5-atom Ta nucleus on an Ir(111) substrate, adsorbed without reacting with the surface / RPBE (remark: the same calculation in r2SCAN+rVV10 missed its lab check) / energy of the heaped or upright form less the flat-lying form: 0.80 eV
reaction Sn(CH₃)₄(g) + SiH₄(g) → Sn(SiH₃)(CH₃)₃(g) + CH₄(g) / ωB97M-V//ωB97X-D3(BJ) (remark: not checked against measurements) / reaction enthalpy ΔHr (298 K): -37.8 kJ mol⁻¹ / reaction free energy ΔG at 100 °C and 1 bar: -41.6 kJ mol⁻¹ / reaction free energy ΔG at 200 °C and 1 bar: -42.2 kJ mol⁻¹ / reaction free energy ΔG at 300 °C and 1 bar: -42.7 kJ mol⁻¹ / reaction free energy ΔG at 400 °C and 1 bar: -43.2 kJ mol⁻¹
t-HfO₂:Er (P42/nmc) with 6.25% Er on the cation sublattice and 1.56% charge-compensating V_O on the O sublattice, in-plane lattice fixed to the polar phase's (111) plane at -2% biaxial strain, most stable orientation of this phase, one Hf₃₀Er₂O₆₃ special quasirandom structure / DFT (LDA) (remark: not checked against measurements; the tetragonal cell is distorted, and is tetragonal only on average) / shortest pseudocubic lattice parameter: 5.005 angstrom / intermediate pseudocubic lattice constant: 5.016 angstrom / pseudocubic long-axis length: 5.109 angstrom
isolated slab with 5 metal-atom layers built from bulk ferroelectric Pca21 HfO₂ in the (111) orientation, polar axis ∥ c, adsorbate-free / one-shot HSE06 on r²SCAN+rVV10 orbitals and geometries (remark: not checked against measurements; includes the effect of the field from its faces' net charge) / surface excess energy per unit area relative to the parent crystal, averaged over both sides: 1.357 J m⁻² / ΔE vs. bulk monoclinic (P21/c): 452.2 meV per cation